Ti2Ni2GeSi in P21/m was studied in MACE-MPA-0 (machine-learned potential), where its formation energy equals -0.77 eV/atom.

ZrSnTe4 in P3m1 was studied in PBE+D3(BJ), where its near-Fermi-level density of states (DOS, window half-width ≈ 0.4 eV) equals 0.446 states/eV per atom.